First-principles data

Compound; Symmetry; System; Theory; Remark; Result
Cr1 Nb1 O6 Sr2; Fm-3m, cubic; spins ferromagnetic; LDA+U; -; maximum site-projected spin moment 2.749 Bohr magnetons
Co5 Cr1 Cu2; I4/mmm, tetragonal; -; DFT-PBEsol; doubtful; bulk modulus K 208 GPa
RhCu5; Cmmm; -; DFT-r2SCAN; -; formation energy 0.01 eV atom⁻¹
Co3 Ir4 V1; I4/mmm, tetragonal; -; PET-OMat-S (machine-learned potential); -; "Hill shear modulus 155.7 GPa; Young's modulus E in the Hill approximation 383.1 GPa; elastic constant C11 377.2 GPa; elastic constant C12 151.1 GPa; elastic constant C13 174.3 GPa; elastic constant C33 380.1 GPa"
Al4 Co3 Pt1; Im-3m, cubic; -; WC; doubtful: it includes the strain energy of another functional's geometry; formation energy -0.66 eV atom⁻¹
Al2 Lu3 N1 Y3; Fmm2, orthorhombic; -; PET-MAD-S 1.6 (machine-learned potential); -; bulk modulus K 68 GPa
In1 P1 S1 Zn1; R3m, rhombohedral; -; MACE-MPA-0+D3(BJ) (machine-learned potential); -; frequency of the lowest Γ-point optical mode (negative values denote imaginary frequencies) 62.20 1/cm
Bi2 Cs2 K2 Zn1; R-3m, rhombohedral; -; DFT-PBEsol; -; "elastic constant C33 28.91 GPa; elastic constant C44 3.48 GPa; Hill-averaged Poisson ratio 0.279; longitudinal sound velocity v_l (polycrystalline) 2.109 km s⁻¹; transverse wave speed c_T in a polycrystalline solid 1.167 km s⁻¹; Debye characteristic temperature from elastic data 106.9 K"
O8 Sr2 Ti3; C2/m, monoclinic; -; DFT-r2SCAN; doubtful; electron band mass 2.17 m_0
Lu3PdNi2; P4/mmm; +2% biaxial strain in the (100) plane, other dimensions held; r2SCAN+rVV10; -; computed band gap 0.00 eV
Al1 In3 N3 Sb1; P3m1, trigonal; -; r2SCAN+rVV10; -; formation energy -0.35 eV atom⁻¹
H6 Mg2 Ru1; Fm-3m, cubic; at 3 GPa; MS2; doubtful; harmonic mean of the directional hole effective masses 7.282 m_0
C5H5ClIAs; P21/m; -; rVV10; without LO-TO splitting; highest Γ-point phonon frequency 3101 1/cm
Bi1 N2 Sc3; P6_3/mmc, hexagonal; -; PET-OMat-S (machine-learned potential); -; bulk modulus K 117 GPa
Cd1 F6 Rh1; P-31c, trigonal; -; DFT-PBEsol; -; total magnetic moment per atom 0.12 μB/atom
Ni2RuAl4; R3m; -; MACE-MPA-0 (machine-learned potential); -; "elastic constant C44 54.51 GPa; Hill-averaged Poisson ratio 0.321; longitudinal sound velocity v_l (polycrystalline) 6.000 km s⁻¹; transverse wave speed c_T in a polycrystalline solid 3.084 km s⁻¹; Debye characteristic temperature from elastic data 428.9 K"